First-principles data

## hexagonal Sc2SeTe2 (#187), ε_biax = +2% in the (0001) plane
PBE results
E_strained − E_unstrained: 9.994 meV/atom
average in-plane stress (tensile positive): 2.455 GPa

## trigonal SnSi2Ge3 (#156), ε_biax = +3% in the (0001) plane
GFN1-xTB (tight binding) results
E_strained − E_unstrained: 16.73 meV/atom
average in-plane stress (tensile positive): 3.420 GPa

## hexagonal Mg2WB6 (#191), +2% (0001) biaxial strain, out-of-plane dimension fixed
PBEsol results
remark: doubtful
E_strained − E_unstrained: 13.65 meV/atom

## CuPt-ordered In2PAs, ε_biax = +1% in the (0001) plane
PBEsol results
E_strained − E_unstrained: 1.731 meV/atom
average in-plane stress (tensile positive): 1.216 GPa

## tetragonal CoNiSi4 (#123), +2% (001) biaxial strain, out-of-plane dimension fixed
PBEsol results
remark: doubtful
E_strained − E_unstrained: 11.46 meV/atom

## HfZrSe2Te2, 2D slab, uniaxial ε = +2% along the shortest lattice translation
PET-MAD-S 1.6 (machine-learned potential) results
E_strained − E_unstrained: 2.713 meV/atom
uniaxial stress as force per unit width (positive for tension): 0.998 N/m

## monoclinic VCl2 (#12), ε_biax = -3% in the (001) plane
PET-OMat-S+D3(BJ) (machine-learned potential) results
remark: doubtful: it relaxed to a cell whose proportions differ from the given one's by over 8%
E_strained − E_unstrained: 10.54 meV/atom
average in-plane stress (tensile positive): -2.894 GPa

## orthorhombic Ti3CoPd2Ge3 (#38), +2.25% shear deformation between [010] and [001]
PET-OMat-S (machine-learned potential) results
E_strained − E_unstrained: 1.433 meV/atom
shear stress: 1.357 GPa

## SrFe2ZrO6 (Imm2), +1% biaxial strain in the (001) plane
rigid-ion Morse (force field) results
E_strained − E_unstrained: 1.814 meV/atom
average in-plane stress (tensile positive): 2.486 GPa

## spinel CdGa2O4, +1% (001) biaxial strain, out-of-plane dimension fixed
MACE-MPA-0 (machine-learned potential) results
E_strained − E_unstrained: 2.262 meV/atom
average in-plane stress (tensile positive): 2.974 GPa

## As2S3, 2D slab, in-plane uniaxial ε = -1%, ⊥ shortest lattice translation
PBEsol results
E_strained − E_unstrained: 0.126 meV/atom
uniaxial stress as force per unit width (positive for tension): -0.066 N/m

## monoclinic PbZn3Se2Te2 (#8), ε_biax = +2.4% in the (010) plane
SevenNet-l3i5+D3(BJ) (machine-learned potential) results
E_strained − E_unstrained: 5.612 meV/atom
average in-plane stress (tensile positive): 1.359 GPa

## hexagonal CaCuP (#194), ε_biax = -0.75% in the (0001) plane
PBEsol results
E_strained − E_unstrained: 1.588 meV/atom
average in-plane stress (tensile positive): -1.707 GPa

## SrAuAs (P63/mmc), -1.5% biaxial strain in the (10-10) plane
PBE results
E_strained − E_unstrained: 3.904 meV/atom
average in-plane stress (tensile positive): -1.633 GPa

## Al2SeS, 2D slab, strained -0.75% along both in-plane axes
MACE-MPA-0 (machine-learned potential) results
E_strained − E_unstrained: 1.130 meV/atom
average in-plane stress σ2D (+ tensile, − compressive): -0.852 N/m

## trigonal Sn3Pb3Si2 (#156), +2% strain along [1-100], no Poisson relaxation
PW91 results
remark: doubtful: it includes the strain energy of another functional's geometry
E_strained − E_unstrained: 3.995 meV/atom